compound	case	functional	remark	result
4H-SiC (P63mc) with Mn on 6.25% of the Si sites (3.0×10²¹ cm⁻³)	periodic array of neutral dopants, site beside 4 C (quasi-cubic), at the undoped r2SCAN lattice, site symmetry 3m, no spin-orbit coupling	HSE06 on r2SCAN geometries	not checked against measurements	calculated band gap Eg of the undoped host 3.137 eV
F-43m InSb containing 2.3×10²⁰ cm⁻³ of Be_In defects (1.56% of In sites)	non-SOC calculation, ordered array of charge-neutral dopants, undoped r2SCAN+rVV10 cell parameters	r2SCAN meta-GGA	not checked against measurements	calculated band gap Eg of the undoped host 0.106 eV
MgZnO2 (Pmc21) with Sb on 12.5% of the Zn sites (2.6×10²¹ cm⁻³)	ordered alloy, periodic array of neutral dopants, at the undoped r2SCAN lattice, site symmetry m, no spin-orbit coupling	r2SCAN meta-GGA	not checked against measurements	calculated band gap Eg of the undoped host 2.657 eV
2H-MoS2 (P63/mmc) with Si on 2.08% of the S sites (7.7×10²⁰ cm⁻³)	bulk layered crystal, periodic array of neutral dopants, at the undoped r2SCAN+rVV10 lattice, no spin-orbit coupling	r2SCAN on r2SCAN+rVV10 geometries	not checked against measurements	calculated band gap Eg of the undoped host 1.030 eV; calculated doped-supercell band gap (filled to empty bands, sampled k-points) 0.323 eV
wurtzite CdS (P63mc) with Ga on 6.25% of the Cd sites (1.2×10²¹ cm⁻³)	periodic array of neutral dopants, at the undoped r2SCAN+rVV10 lattice, no spin-orbit coupling	LAK on r2SCAN geometries	not checked against measurements	calculated band gap Eg of the undoped host 2.007 eV
In2O3 (Ia-3) at a substitutional Se doping level of 1.9×10²¹/cm³ (6.25% of In positions)	uncharged dopants in a regular array, each next to 6 oxygen atoms, r2SCAN lattice as before doping, point symmetry 1 at the dopant, SOC ignored	TASK on r2SCAN geometries	not checked against measurements	calculated band gap Eg of the undoped host 2.665 eV
H-doped cubic SrTiO3 (Pm-3m) with 4.17% of the O sites substituted (2.1×10²¹ cm⁻³)	periodic dopants in the neutral charge state, lattice vectors of the r2SCAN-relaxed undoped host, spin-orbit effects omitted	LAK on r2SCAN geometries	not checked against measurements	calculated band gap Eg of the undoped host 2.488 eV